Formula  Space group  Functional  γ_surf [J/m²]
Y₁₆Al₁₅TiO₄₈(11̄0) slab  P1̄  r2SCAN  1.65
InGaTe(102̄) slab  P2₁/m  r2SCAN  0.25